First-principles data

formula	space group	method	result
CrMn$_2$Pd$_9$	P4/mmm, no. 123	r2SCAN	states at the Fermi level per eV per atom of its element (Cr 3d) 1.32; states at the Fermi level per eV per atom of its element (Mn 3d) 0.15; states at the Fermi level per eV per atom of its element (Pd 4d) 0.94
Fe3Nb(PO4)6	R3	r²SCAN+U	states at the Fermi level per eV per atom of its element (Fe 3d) 0.089; states at the Fermi level per eV per atom of its element (Nb 4d) 0.017; states at the Fermi level per eV per atom of its element (P 3p) 0.006; states at the Fermi level per eV per atom of its element (O 2p) 0.35
La$_2$IrPd$_3$Ge$_4$	P4mm, no. 99	r2SCAN	states at the Fermi level per eV per atom of its element (La 5d) 0.75; states at the Fermi level per eV per atom of its element (La 4f) 0.086; states at the Fermi level per eV per atom of its element (Ir 5d) 0.45; states at the Fermi level per eV per atom of its element (Pd 4d) 0.32; states at the Fermi level per eV per atom of its element (Ge 4s) 0.053; states at the Fermi level per eV per atom of its element (Ge 4p) 0.47
HfBi	P2$_1$3, no. 198	r2SCAN	states at the Fermi level per eV per atom of its element (Hf 5d) 0.66; states at the Fermi level per eV per atom of its element (Bi 6s) 0.016; states at the Fermi level per eV per atom of its element (Bi 6p) 0.13
Ni$_6$Ir$_2$Si	C2/m, no. 12	r2SCAN	states at the Fermi level per eV per atom of its element (Ni 3d) 0.91; states at the Fermi level per eV per atom of its element (Ir 5d) 0.81; states at the Fermi level per eV per atom of its element (Si 3p) 0.13
Ba$_3$Ni$_2$P$_4$	C2/m, no. 12	r2SCAN	states at the Fermi level per eV per atom of its element (Ba 5d) 0.23; states at the Fermi level per eV per atom of its element (Ni 3d) 0.60; states at the Fermi level per eV per atom of its element (P 3p) 0.39
SrPtGe	I41md	r2SCAN	states at the Fermi level per eV per atom of its element (Sr 4d) 0.26; states at the Fermi level per eV per atom of its element (Pt 5d) 0.28; states at the Fermi level per eV per atom of its element (Ge 4s) 0.023; states at the Fermi level per eV per atom of its element (Ge 4p) 0.48
Mg$_2$Au$_4$InSn	R$\bar{3}$m, no. 166	r2SCAN	states at the Fermi level per eV per atom of its element (Au 5d) 0.057; states at the Fermi level per eV per atom of its element (In 5s) 0.12; states at the Fermi level per eV per atom of its element (In 5p) 0.38; states at the Fermi level per eV per atom of its element (Sn 5s) 0.083; states at the Fermi level per eV per atom of its element (Sn 5p) 0.37
Sc5SnTe5	C2/m	r²SCAN+rVV10	states at the Fermi level per eV per atom of its element (Sc 3d) 0.49; states at the Fermi level per eV per atom of its element (Sn 5s) 0.001; states at the Fermi level per eV per atom of its element (Sn 5p) 0.083; states at the Fermi level per eV per atom of its element (Te 5s) 0.001; states at the Fermi level per eV per atom of its element (Te 5p) 0.040
EuCrPoO6	P-31c	r2SCAN	states at the Fermi level per eV per atom of its element (Eu 5d) 0.014; states at the Fermi level per eV per atom of its element (Eu 4f) 1.50; states at the Fermi level per eV per atom of its element (Cr 3d) 0.58; states at the Fermi level per eV per atom of its element (Po 6p) 0.010; states at the Fermi level per eV per atom of its element (O 2p) 0.074
TiTaB	Cmcm, no. 63	r2SCAN	states at the Fermi level per eV per atom of its element (Ti 3d) 1.15; states at the Fermi level per eV per atom of its element (Ta 5d) 1.08; states at the Fermi level per eV per atom of its element (B 2p) 0.14
Y$_2$AlSi$_2$	Immm, no. 71	r2SCAN	states at the Fermi level per eV per atom of its element (Y 4d) 0.73; states at the Fermi level per eV per atom of its element (Al 3p) 0.15; states at the Fermi level per eV per atom of its element (Si 3p) 0.20
Sc$_4$CoZn	F$\bar{4}$3m, no. 216	r2SCAN	states at the Fermi level per eV per atom of its element (Sc 3d) 0.88; states at the Fermi level per eV per atom of its element (Co 3d) 0.33; states at the Fermi level per eV per atom of its element (Zn 3d) 0.014
AuSiTe	C2/m, no. 12	r²SCAN+rVV10	states at the Fermi level per eV per atom of its element (Au 5d) 0.10; states at the Fermi level per eV per atom of its element (Si 3p) 0.28; states at the Fermi level per eV per atom of its element (Te 5s) 0.015; states at the Fermi level per eV per atom of its element (Te 5p) 0.29
MgZn7Ga12	R-3	r2SCAN	states at the Fermi level per eV per atom of its element (Zn 3d) 0.012; states at the Fermi level per eV per atom of its element (Ga 4s) 0.11; states at the Fermi level per eV per atom of its element (Ga 4p) 0.32
YMg$_4$Pd$_5$	P4/mmm, no. 123	r2SCAN	states at the Fermi level per eV per atom of its element (Y 4d) 0.74; states at the Fermi level per eV per atom of its element (Pd 4d) 0.18
AlB2-type USi$_2$	-	r2SCAN	states at the Fermi level per eV per atom of its element (U 6d) 0.26; states at the Fermi level per eV per atom of its element (U 5f) 1.42; states at the Fermi level per eV per atom of its element (Si 3p) 0.13
Mn3Pd12Si	P4/mmm	r2SCAN	states at the Fermi level per eV per atom of its element (Mn 3d) 0.22; states at the Fermi level per eV per atom of its element (Pd 4d) 0.79; states at the Fermi level per eV per atom of its element (Si 3p) 0.23
La$_3$Mg$_3$PdIn$_2$	P$\bar{6}$2m, no. 189	r2SCAN	states at the Fermi level per eV per atom of its element (La 5d) 1.34; states at the Fermi level per eV per atom of its element (La 4f) 0.077; states at the Fermi level per eV per atom of its element (Pd 4d) 0.11; states at the Fermi level per eV per atom of its element (In 5s) 0.017; states at the Fermi level per eV per atom of its element (In 5p) 0.85
Ca2Pt3AgSi4	P-4m2	r2SCAN	states at the Fermi level per eV per atom of its element (Ca 3d) 0.35; states at the Fermi level per eV per atom of its element (Pt 5d) 0.26; states at the Fermi level per eV per atom of its element (Ag 4d) 0.10; states at the Fermi level per eV per atom of its element (Si 3p) 0.44
Tl3Mn2CrSe6	C2/m	r2SCAN	states at the Fermi level per eV per atom of its element (Tl 6s) 0.083; states at the Fermi level per eV per atom of its element (Tl 6p) 0.12; states at the Fermi level per eV per atom of its element (Mn 3d) 0.37; states at the Fermi level per eV per atom of its element (Cr 3d) 0.25; states at the Fermi level per eV per atom of its element (Se 4p) 0.44
Mg$_2$Hf$_2$Zr	I4/mmm, no. 139	r2SCAN	states at the Fermi level per eV per atom of its element (Hf 5d) 0.94; states at the Fermi level per eV per atom of its element (Zr 4d) 0.50
La$_2$AgSn$_2$	C2/m, no. 12	r2SCAN	states at the Fermi level per eV per atom of its element (La 5d) 0.56; states at the Fermi level per eV per atom of its element (La 4f) 0.062; states at the Fermi level per eV per atom of its element (Ag 4d) 0.037; states at the Fermi level per eV per atom of its element (Sn 5s) 0.015; states at the Fermi level per eV per atom of its element (Sn 5p) 0.18
MnCl$_3$F$_4$	P$\bar{1}$, no. 2	r²SCAN+rVV10	states at the Fermi level per eV per atom of its element (Mn 3d) 0.25; states at the Fermi level per eV per atom of its element (Cl 3p) 0.68; states at the Fermi level per eV per atom of its element (F 2p) 0.027